r2SCAN+rVV10 predicts that orthorhombic Ba2Pd5Sb4 (space group #69) has an unscreened plasma energy of the conduction electrons of 2.96 eV, a minimum unscreened plasma energy over polarizations of 2.88 eV, an energy of the lowest-lying plasmon of 11.46 eV, a percentage of solar radiation absorbed by an opaque slab of 49 %, a luminous transmittance of a 10 nm thick film of 37 % and a width of the energy range where the principal components of Re ε differ in sign of 0.00 eV. r2SCAN predicts that tetragonal Fr2KZrOF5 (space group #107) has a 2p orbital population per F atom (occupied states) of 5.7 and an occupied F 2p band centre relative to the VBM of -3.00 eV.